r²SCAN ΔSCF on r²SCAN+rVV10 geometries gives a C atom (in C2H6NSi; bonded to 3 H and N; one of 2 alike) of reacted SiH3(NMe2) (split into C2H6NSi (on Ru) and 3 × H (on Ru)) on bare Ru(0001) (coverage 0.99 per nm²) (remark: its lab check passed, but had no case like this; other products may be lower; the hole is probably overscreened in this small cell; a charge-transfer final state, so the main line may lie higher) a core-level C 1s binding energy (from the Fermi level, calibrated to one measured line) of 285.79 eV.